Computed values

When a (010) slab of CoNiW2 (space group No. 12) (6.9 Å thick) is calculated with PBEsol (remark: doubtful), the surface energy is 2.86 J/m2.